Ti3Rh4Au (10-10) in R-3m, 3.8 Å thick film by PET-OMAD-S (machine-learned potential) → surface energy σ 2.08 J/m^2
CdZn2Se3 (10-10) in P31m, 6.1 Å thick film by PBEsol → surface energy σ 0.36 J/m^2
Y3Ni2AuIn3 in P-62m, (10-10) surface, 19.5 Å film by r2SCAN → surface energy σ 1.41 J/m^2
CrMo3C2N2 in P3m1, (11-20) surface, 4.2 Å film by PBEsol → surface energy σ 3.23 J/m^2
V5Pd (100) in C2/m, 13.3 Å thick film by HSE06 (remark: doubtful: it includes the strain energy of another functional's geometry) → surface energy σ 2.98 J/m^2
LaCoGe2 (001) in Cmcm, 12.6 Å thick film by r2SCAN+rVV10 (remark: doubtful: it includes the strain energy of another functional's geometry) → surface energy σ 1.43 J/m^2
Nb2IrPdSi2 (010) in Pmc2_1, 7.3 Å thick film by r2SCAN → surface energy σ 2.76 J/m^2
Sc3Zr in P4/mmm, (110) surface, 9.0 Å film by r2SCAN+SOC (remark: doubtful: it includes the strain energy of another functional's geometry) → surface energy σ 1.26 J/m^2
V2Pt3Pd (100) in Cmmm, 7.7 Å thick film by r2SCAN (remark: doubtful: it includes the strain energy of another functional's geometry) → surface energy σ 2.30 J/m^2
SrYAuSe3 (010) in P2_1/m, 10.2 Å thick film by r2SCAN → surface energy σ 0.64 J/m^2
Li2RaSnSe4 (100) in I-42m, 7.1 Å thick film by PBEsol → surface energy σ 0.36 J/m^2
orthorhombic EuCoO3 (001), 10.5 Å thick film by CHGNet 0.3.0 (machine-learned potential) → surface energy σ 0.55 J/m^2